Calculated properties

Compound, Symmetry, Case, Functional, Calculated smallest valence-to-conduction band gap at the same k-point [eV]
orthorhombic Sn3GeO8, Pmmm, +0.5% biaxial strain in the (010) plane, HSE06@PBE, 2.513